r2SCAN predicts that CaTa2F11 (space group #72) has a net magnetization of 0.07 Bohr magnetons per atom.